Calculated properties

Compound; Space group; Functional; Result
Sr2AgZnN; #11; r²SCAN; resistivity–mean free path product along the worst axis 83.1 ×10⁻¹⁶ Ω m²
Pd2Ag2Ga7; C2/m; r²SCAN; incompressibility 96 GPa
YMn2S4; #2; r²SCAN; "electron effective mass for density of states calculations 2.4 m₀; effective conduction band density of states (300 K) 9.3e+19 cm^-3; energy separation to the next conduction band of the same spin 0.00 eV; hole effective mass mh* 7.7 m₀; valence-band density-of-states effective mass 6.7 m₀; effective density of states for holes at T = 300 K 4.3e+20 cm^-3"
YPtCu; #63; r²SCAN; resistivity–mean free path product along the worst axis 26.1 ×10⁻¹⁶ Ω m²
argyrodite Cu8SiS6; -; r²SCAN; "hole effective mass along c 1.7 m₀; hole effective mass along [010] 1.8 m₀; mh* along a 3.1 m₀"
Pd2PtGa8; #12; r²SCAN; "Drude plasma frequency 4.82 eV; rms band velocity at the Fermi level 8.21 ×10⁵ m/s; ρ·λ 18.2 ×10⁻¹⁶ Ω m²; minimum plasma frequency 3.77 eV; max. plasma freq. 5.78 eV; resistivity–mean free path product along the best axis 13.5 ×10⁻¹⁶ Ω m²"
Ru3GaAl2; Cmmm; r²SCAN; formation energy -0.59 eV/atom
SrMg5Ga2; Immm; r²SCAN; "Sr-4d N(EF) per eV per Sr atom 0.55; Ga-4s N(EF) per eV per Ga atom 0.030; Ga-4p N(EF) per eV per Ga atom 0.65"